Computed values

crystal & system & functional & longest intra-adsorbate Ru-N bond length [Å] & longest intra-adsorbate C-N bond length [Å] & longest intra-adsorbate Ru-C bond length [Å] & d_C–C of the adsorbed species [Å] & longest intra-adsorbate C-O bond length [Å] \\
\hline
Ru(Me-amd)2(CO)2 adsorbed on Ru(10-15) precovered with 5.9 Al per nm² & 1.69 nm² cell, Me-amd: N,N'-dimethylacetamidinate & rev-vdW-DF2 & 2.46 & 1.48 & 2.29 & 1.50 & 1.27 \\